DFT results

formula, space group, method, ρλ along the worst axis [×10⁻¹⁶ Ω m²]
LaY2SnN, "P4/mmm, #123", r²SCAN, 15.7